Relaxed structures from a DFT study of As on Al's site at the As core of the 30° Shockley partial in AlAs (F-43m)

They can include metastable forms and reference structures, such as a clean host or a free molecule. Learned potentials proposed many of the starting structures, and made any amorphous part.

The defect in the dipole's cell (Al287As289), relaxed in r2SCAN:
576
Lattice="21.4726 -19.6914 0.9582 20.3661 19.6914 -0.876 0 0 16.0645" pbc="T T T"
As 12.513 9.446 -0.395
Al 14.854 10.242 -0.263
Al 28.768 10.232 -0.306
As 17.21 6.144 -0.215
As 24.179 6.131 -0.178
Al 26.493 6.944 -0.231
Al 19.536 6.952 -0.179
As 19.515 9.41 -0.191
As 26.463 9.402 -0.232
Al 21.836 10.225 -0.183
As 14.883 12.703 -0.234
Al 17.217 13.513 -0.155
Al 24.159 13.502 -0.171
Al 24.247 3.674 -0.122
As 21.844 12.685 -0.144
As 17.286 15.972 -0.063
As 24.193 15.964 -0.091
Al 22.057 0.399 0.029
Al 19.619 16.806 -0.039
As 12.953 -0.454 0.11
Al 15.226 0.435 0.07
As 17.591 -3.698 0.219
Al 19.899 -2.875 0.175
Al 26.907 -2.857 0.22
As 31.694 -3.589 0.366
Al 13.006 -2.938 0.351
Al 10.746 -6.316 0.485
Al 31.672 -6.071 0.465
As 10.774 -3.898 0.488
As 8.403 -7.014 0.603
Al 6.129 -2.897 0.723
Al 34.051 -2.817 0.825
As 6.2 -0.419 0.864
Al 3.943 0.447 0.968
As 41.291 -0.423 1.067
Al 38.988 0.408 1.131
As 34.216 -0.375 1.227
As 4.238 2.894 1.199
Al 6.589 3.71 1.25
As 6.651 6.167 1.355
As 11.328 3.012 1.454
Al 34.545 3.743 1.478
As 34.585 6.192 1.516
Al 8.994 6.967 1.521
As 32.236 3.018 1.635
Al 11.346 10.281 1.596
As 9.664 -0.554 1.72
Al 13.701 3.706 1.731
As 13.696 6.164 1.683
Al 29.951 7 1.66
As 29.936 9.446 1.682
Al 27.717 3.679 1.826
As 20.698 6.13 1.837
As 27.657 6.14 1.77
Al 23.018 6.947 1.83
Al 16.032 6.961 1.778
As 16.023 9.421 1.757
As 22.994 9.407 1.821
Al 18.352 10.231 1.816
Al 25.311 10.224 1.785
As 25.315 12.686 1.819
As 30.078 -0.426 1.916
As 18.437 2.853 1.881
As 25.412 2.858 1.89
Al 20.759 3.672 1.898
As 18.372 12.691 1.855
Al 20.695 13.51 1.874
Al 23.073 16.805 1.941
As 23.248 -0.422 2.037
Al 25.554 0.402 2.001
As 20.753 15.971 1.961
As 16.28 -0.429 2.124
Al 18.587 0.4 2.059
As 11.861 0.543 2.115
As 18.764 -16.821 2.21
Al 21.077 -15.988 2.169
As 21.145 -13.528 2.248
As 21.078 -3.694 2.188
Al 16.435 -2.887 2.23
Al 23.394 -2.875 2.184
Al 16.528 -12.701 2.312
Al 23.466 -12.705 2.25
As 16.534 -10.247 2.341
As 23.492 -10.244 2.282
Al 18.845 -9.428 2.292
Al 25.818 -9.424 2.318
As 18.824 -6.97 2.281
As 25.811 -6.964 2.293
Al 21.139 -6.151 2.256
As 28.097 -3.681 2.268
Al 30.421 -2.826 2.303
Al 32.213 0.666 2.302
Al 14.189 -6.194 2.37
Al 28.139 -6.137 2.36
As 14.146 -3.74 2.358
Al 9.64 -2.99 2.439
As 30.491 -10.25 2.451
Al 11.894 -9.466 2.474
As 11.883 -7.018 2.512
As 32.842 -6.933 2.505
Al 7.26 -6.187 2.623
Al 35.188 -6.153 2.723
As 7.306 -3.721 2.68
As 35.246 -3.694 2.814
Al 7.525 0.466 2.753
Al 37.601 -2.885 2.91
As 2.86 -0.421 2.977
Al 0.564 0.42 3.034
As 37.825 -0.431 3.116
Al 35.522 0.371 3.217
As 7.811 2.864 3.247
As 35.667 2.853 3.446
Al 10.186 3.617 3.521
Al 33.43 6.985 3.546
As 10.175 6.099 3.559
As 12.512 9.428 3.627
Al 31.14 3.818 3.676
As 31.099 6.251 3.665
Al 12.506 6.953 3.675
Al 28.773 10.232 3.705
As 14.878 2.81 3.784
As 28.882 2.858 3.823
As 17.192 6.114 3.799
As 24.183 6.132 3.835
Al 19.522 6.937 3.837
Al 26.495 6.951 3.781
As 19.511 9.4 3.824
As 26.465 9.408 3.782
Al 14.848 10.239 3.755
Al 21.834 10.222 3.833
As 14.872 12.703 3.786
Al 24.171 13.51 3.843
As 21.935 2.854 3.913
Al 17.222 3.647 3.86
Al 24.244 3.674 3.889
As 21.852 12.686 3.869
Al 17.207 13.511 3.864
As 24.236 15.977 3.917
As 26.682 -0.419 4.043
Al 22.083 0.4 4.033
Al 28.987 0.382 3.961
As 17.266 15.971 3.961
Al 19.598 16.803 3.98
As 19.784 -0.424 4.057
Al 15.039 0.347 4.117
As 22.226 -16.81 4.171
Al 17.602 -16 4.233
Al 24.553 -15.978 4.175
As 17.607 -3.706 4.233
As 24.572 -3.694 4.214
Al 19.911 -2.878 4.189
Al 26.894 -2.864 4.244
As 17.67 -13.536 4.305
As 24.628 -13.519 4.26
Al 19.983 -12.71 4.264
Al 26.959 -12.698 4.317
As 20.001 -10.248 4.297
As 26.995 -10.233 4.338
Al 22.32 -9.427 4.287
As 22.305 -6.968 4.271
Al 17.662 -6.163 4.294
Al 24.629 -6.15 4.288
Al 15.378 -9.449 4.364
Al 29.328 -9.408 4.439
As 15.359 -6.999 4.365
As 29.344 -6.933 4.391
As 31.708 -3.581 4.378
Al 13.014 -3.04 4.432
As 12.813 -0.671 4.374
As 13.069 -10.265 4.451
Al 10.687 -6.184 4.511
Al 31.676 -6.069 4.48
As 10.663 -3.704 4.543
As 8.39 -7.008 4.619
Al 6.194 -2.891 4.728
Al 34.088 -2.848 4.828
As 6.462 -0.423 4.818
Al 4.111 0.418 4.946
Al 32.284 0.664 4.89
As 41.224 -0.424 5.094
Al 38.925 0.41 5.167
As 4.268 2.876 5.207
As 34.425 -0.442 5.261
Al 6.61 3.69 5.264
As 6.662 6.153 5.364
Al 34.567 3.747 5.479
As 34.593 6.194 5.536
Al 9.003 6.949 5.537
As 11.386 2.731 5.629
Al 11.345 10.277 5.611
As 32.278 2.995 5.655
As 13.684 6.107 5.705
Al 29.944 7.007 5.69
As 29.931 9.449 5.703
Al 13.715 3.633 5.773
Al 27.706 3.683 5.815
As 27.651 6.143 5.783
Al 16.019 6.936 5.792
Al 23.017 6.941 5.843
As 16.015 9.401 5.77
As 22.988 9.399 5.837
Al 18.346 10.22 5.829
Al 25.303 10.209 5.801
As 25.295 12.665 5.841
As 18.438 2.853 5.885
As 25.402 2.859 5.902
Al 20.759 3.671 5.907
As 20.698 6.128 5.85
As 18.37 12.682 5.865
Al 20.694 13.506 5.884
Al 23.075 16.808 5.939
As 30.273 -0.36 5.958
Al 18.621 0.4 6.048
Al 25.521 0.403 6.031
As 20.756 15.968 5.965
As 16.334 -0.439 6.08
As 23.224 -0.424 6.065
As 18.748 -16.819 6.228
Al 21.064 -15.986 6.187
As 21.074 -3.695 6.212
Al 16.451 -2.896 6.242
Al 23.389 -2.876 6.203
As 21.139 -13.526 6.265
Al 16.533 -12.698 6.33
Al 23.46 -12.697 6.267
As 23.491 -10.237 6.297
Al 18.845 -9.427 6.313
Al 25.818 -9.416 6.335
As 18.821 -6.97 6.305
As 25.818 -6.954 6.309
Al 21.136 -6.151 6.276
As 28.121 -3.659 6.28
Al 30.451 -2.789 6.315
Al 11.685 0.328 6.298
As 16.534 -10.245 6.368
Al 14.21 -6.25 6.407
Al 28.148 -6.122 6.374
As 14.195 -3.82 6.396
As 30.495 -10.265 6.465
Al 11.892 -9.477 6.462
As 11.887 -7.034 6.466
As 32.838 -6.937 6.522
Al 7.236 -6.223 6.65
Al 35.182 -6.154 6.749
As 7.238 -3.774 6.732
Al 9.547 -3.024 6.66
As 35.232 -3.694 6.856
Al 37.585 -2.879 6.938
As 2.882 -0.415 6.918
Al 0.581 0.419 7.001
Al 7.384 0.439 6.967
As 37.774 -0.422 7.175
As 9.55 -0.616 7.284
Al 35.472 0.431 7.306
As 7.779 2.862 7.285
As 35.665 2.889 7.476
Al 10.173 3.593 7.567
As 10.174 6.079 7.571
Al 33.424 6.99 7.562
As 12.511 9.42 7.64
Al 31.118 3.753 7.667
As 31.108 6.204 7.671
Al 12.504 6.943 7.686
Al 28.767 10.229 7.724
As 14.953 2.851 7.818
As 28.848 2.884 7.829
As 17.209 6.137 7.815
Al 26.492 6.942 7.801
As 19.511 9.406 7.841
As 26.462 9.399 7.8
Al 14.849 10.229 7.768
Al 21.832 10.221 7.849
As 14.88 12.693 7.798
Al 29.023 0.435 7.911
As 21.932 2.854 7.929
Al 17.272 3.681 7.878
Al 24.245 3.673 7.907
As 24.179 6.13 7.853
Al 19.534 6.948 7.852
As 21.837 12.68 7.887
Al 17.214 13.508 7.876
Al 24.15 13.496 7.859
As 24.177 15.956 7.937
As 26.72 -0.407 8.03
As 17.283 15.968 7.968
Al 19.616 16.803 7.991
As 19.76 -0.42 8.089
Al 15.24 0.41 8.086
Al 22.065 0.399 8.062
As 22.23 -16.812 8.176
Al 24.558 -15.981 8.177
As 24.581 -3.686 8.227
Al 19.907 -2.875 8.212
As 13.003 -0.474 8.214
Al 17.608 -15.994 8.257
As 17.671 -13.532 8.326
As 24.628 -13.521 8.266
Al 19.983 -12.707 8.283
Al 26.962 -12.708 8.325
As 20.004 -10.246 8.315
As 26.994 -10.241 8.35
Al 22.322 -9.423 8.304
As 22.31 -6.964 8.287
Al 17.658 -6.161 8.318
Al 24.632 -6.144 8.302
As 17.602 -3.701 8.263
Al 26.904 -2.854 8.25
Al 15.372 -9.459 8.397
Al 29.327 -9.416 8.448
As 15.358 -7.012 8.416
As 29.34 -6.94 8.405
As 31.694 -3.591 8.398
Al 13.027 -2.94 8.359
As 13.05 -10.247 8.471
Al 10.748 -6.321 8.515
Al 31.671 -6.074 8.497
As 10.787 -3.909 8.529
As 8.403 -7.02 8.634
Al 6.109 -2.901 8.751
Al 34.051 -2.818 8.857
As 6.156 -0.427 8.885
Al 3.917 0.447 8.99
As 41.289 -0.425 9.097
Al 38.987 0.406 9.162
As 4.236 2.891 9.229
As 34.216 -0.376 9.261
Al 6.594 3.695 9.284
As 6.651 6.156 9.386
Al 34.545 3.742 9.512
Al 8.998 6.943 9.545
As 11.432 2.82 9.65
As 34.585 6.191 9.552
Al 11.345 10.273 9.624
As 32.236 3.018 9.668
As 13.701 6.141 9.72
Al 29.951 7.002 9.692
As 29.937 9.448 9.714
As 9.602 -0.619 9.813
Al 13.755 3.68 9.787
As 27.658 6.141 9.802
Al 16.034 6.955 9.809
As 16.021 9.415 9.79
Al 18.35 10.228 9.847
Al 25.306 10.215 9.816
As 30.078 -0.424 9.948
As 18.448 2.86 9.912
As 25.411 2.86 9.921
Al 20.767 3.675 9.928
Al 27.717 3.68 9.858
As 20.701 6.132 9.868
Al 23.019 6.945 9.861
As 22.991 9.403 9.853
As 18.368 12.688 9.886
As 25.301 12.672 9.85
Al 20.691 13.508 9.906
Al 25.556 0.404 10.035
As 20.747 15.968 9.993
Al 23.065 16.804 9.971
As 23.25 -0.42 10.074
Al 11.787 0.414 10.112
Al 18.608 0.408 10.093
As 18.761 -16.823 10.241
Al 21.073 -15.988 10.199
As 21.083 -3.693 10.227
Al 23.398 -2.873 10.219
As 16.307 -0.418 10.152
As 21.142 -13.528 10.279
Al 23.462 -12.703 10.28
As 23.489 -10.243 10.312
Al 18.847 -9.428 10.329
Al 25.813 -9.421 10.346
As 18.828 -6.97 10.321
As 25.809 -6.961 10.323
Al 21.142 -6.15 10.292
As 28.095 -3.677 10.297
Al 16.441 -2.875 10.266
Al 30.421 -2.824 10.333
Al 32.214 0.666 10.334
Al 16.53 -12.706 10.352
As 16.538 -10.254 10.391
Al 14.185 -6.176 10.414
Al 28.135 -6.131 10.385
As 14.145 -3.715 10.39
Al 9.57 -3.02 10.448
As 30.493 -10.268 10.476
Al 11.895 -9.463 10.508
As 11.884 -7.014 10.546
As 32.841 -6.939 10.535
Al 7.242 -6.21 10.652
As 7.259 -3.757 10.71
Al 35.188 -6.157 10.754
As 35.246 -3.696 10.845
Al 7.505 0.419 10.769
Al 37.602 -2.887 10.943
As 2.852 -0.422 11.009
As 37.828 -0.433 11.15
Al 0.558 0.418 11.066
Al 35.524 0.37 11.25
As 7.808 2.835 11.277
As 35.667 2.851 11.479
Al 10.175 3.615 11.577
As 10.172 6.099 11.584
Al 33.431 6.989 11.58
Al 31.14 3.821 11.709
As 31.1 6.254 11.698
Al 12.505 6.952 11.702
As 12.512 9.427 11.657
Al 28.779 10.241 11.737
As 14.934 2.862 11.844
As 17.207 6.135 11.834
Al 26.498 6.955 11.814
As 26.47 9.413 11.814
Al 14.849 10.239 11.786
As 14.873 12.703 11.818
As 21.938 2.858 11.946
As 28.882 2.861 11.856
Al 17.268 3.677 11.902
Al 24.248 3.677 11.923
As 24.186 6.135 11.868
Al 19.534 6.949 11.87
As 19.515 9.409 11.857
Al 21.837 10.226 11.865
As 21.851 12.688 11.902
Al 17.208 13.512 11.897
Al 24.168 13.509 11.874
Al 28.989 0.383 11.994
As 17.268 15.971 11.995
As 24.226 15.975 11.95
Al 19.6 16.803 12.015
As 19.785 -0.419 12.099
As 26.684 -0.417 12.077
Al 15.081 0.417 12.119
Al 22.086 0.403 12.071
As 22.22 -16.811 12.2
Al 24.545 -15.977 12.199
As 24.575 -3.693 12.248
Al 19.914 -2.874 12.225
Al 17.604 -16.004 12.267
As 17.673 -13.542 12.342
As 24.623 -13.517 12.288
Al 19.984 -12.711 12.298
Al 26.952 -12.693 12.339
As 20.005 -10.25 12.332
Al 22.323 -9.427 12.32
As 22.309 -6.968 12.305
Al 17.664 -6.155 12.329
Al 24.631 -6.149 12.321
As 17.607 -3.697 12.271
Al 26.896 -2.862 12.276
As 12.745 -0.417 12.254
As 26.992 -10.228 12.363
Al 15.376 -9.434 12.403
Al 29.322 -9.393 12.449
As 15.355 -6.977 12.406
As 29.342 -6.923 12.412
As 31.709 -3.578 12.407
Al 12.961 -2.877 12.376
As 13.07 -10.259 12.486
Al 10.694 -6.157 12.536
Al 31.677 -6.066 12.507
As 8.397 -6.996 12.648
As 10.653 -3.666 12.55
Al 6.181 -2.896 12.761
Al 34.09 -2.847 12.859
As 6.448 -0.428 12.854
Al 32.285 0.665 12.923
Al 4.104 0.418 12.976
As 41.229 -0.425 13.132
Al 38.929 0.408 13.202
As 4.255 2.878 13.231
As 34.426 -0.442 13.293
Al 6.592 3.699 13.271
As 6.652 6.164 13.382
Al 34.569 3.748 13.512
Al 8.978 7.008 13.527
As 34.594 6.196 13.568
Al 11.345 10.289 13.636
As 11.367 2.835 13.679
As 32.279 2.996 13.687
As 13.688 6.134 13.74
Al 29.946 7.014 13.723
As 29.935 9.459 13.736
Al 13.724 3.67 13.812
Al 27.708 3.686 13.848
As 27.654 6.147 13.816
Al 16.027 6.951 13.826
As 16.019 9.413 13.804
Al 25.306 10.213 13.833
As 18.451 2.862 13.929
As 25.404 2.861 13.936
Al 20.77 3.675 13.945
As 20.703 6.132 13.884
Al 23.021 6.945 13.876
As 22.991 9.403 13.869
Al 18.35 10.227 13.862
As 18.374 12.687 13.899
As 25.298 12.669 13.872
Al 20.697 13.51 13.918
As 30.275 -0.359 13.991
As 20.761 15.971 14.001
Al 23.081 16.811 13.976
As 16.302 -0.419 14.112
As 23.225 -0.423 14.101
Al 18.608 0.409 14.081
Al 25.523 0.404 14.066
Al 21.065 -15.988 14.219
As 21.076 -3.694 14.245
Al 23.391 -2.876 14.237
As 18.75 -16.822 14.261
As 21.141 -13.527 14.298
Al 23.461 -12.697 14.299
As 23.494 -10.237 14.329
Al 18.848 -9.426 14.345
As 18.824 -6.969 14.336
As 25.821 -6.953 14.341
Al 21.139 -6.151 14.308
As 28.123 -3.659 14.312
Al 16.439 -2.876 14.267
Al 30.453 -2.789 14.346
Al 11.622 0.451 14.291
Al 16.534 -12.697 14.362
As 16.537 -10.242 14.398
Al 25.82 -9.415 14.365
Al 14.186 -6.167 14.413
Al 28.15 -6.121 14.404
As 14.138 -3.699 14.371
As 30.485 -10.222 14.475
Al 11.895 -9.46 14.492
As 11.885 -7.01 14.494
As 32.839 -6.927 14.551
Al 7.24 -6.22 14.68
Al 9.544 -3.017 14.672
Al 35.185 -6.149 14.781
As 7.239 -3.77 14.762
As 35.233 -3.69 14.888
Al 37.586 -2.878 14.971
As 2.897 -0.412 14.962
Al 0.59 0.419 15.04
Al 7.38 0.466 14.987
As 37.776 -0.421 15.209
As 9.552 -0.599 15.265
Al 35.473 0.432 15.338
As 7.752 2.893 15.296
As 35.666 2.889 15.508
Al 10.093 3.762 15.533
As 10.14 6.209 15.559
Al 33.425 6.995 15.592
Al 31.119 3.755 15.699
As 31.109 6.206 15.703
Al 12.499 6.976 15.713
Al 29.025 0.435 15.944
As 14.944 2.869 15.856
As 28.849 2.884 15.861
Al 17.271 3.689 15.916
As 21.934 2.854 15.967
As 19.747 -0.42 16.119
As 26.722 -0.409 16.063
As 22.232 -16.812 16.21
Al 24.559 -15.98 16.209
Al 17.61 -15.994 16.289
As 24.63 -13.521 16.299
Al 19.986 -12.707 16.315
As 20.008 -10.247 16.346
Al 22.326 -9.425 16.337
As 22.313 -6.966 16.32
Al 17.654 -6.157 16.342
Al 24.635 -6.146 16.336
As 24.583 -3.688 16.26
As 17.674 -13.532 16.356
Al 26.962 -12.703 16.353
As 26.995 -10.237 16.382
Al 15.366 -9.438 16.412
As 15.344 -6.982 16.411
As 29.341 -6.934 16.438
As 13.05 -10.241 16.499
Al 29.326 -9.407 16.48
